{"formula": "tetragonal GaLaMgPd2", "sg": "I-4m2, No. 119", "xc": "PBEsol", "lowest ω_opt(Γ) (< 0 if imaginary) [1/cm]": 82.69, "ρ_ab (phonon-limited, 300 K) [μΩ cm]": 24.85, "c-axis ρ_e-ph at room temperature [μΩ cm]": 40.06, "electron-phonon coupling strength λ": 0.546, "conduction-electron mean free path at room temperature [nm]": 4.755}